Simulation summary

| Compound | Symmetry | Method | Remark | Energy of formation [eV/atom] |
|---|---|---|---|---|
| In₃AlSbN₃ | Pmm2 | MS2 | doubtful: it includes the strain energy of another functional's geometry | 0.04 |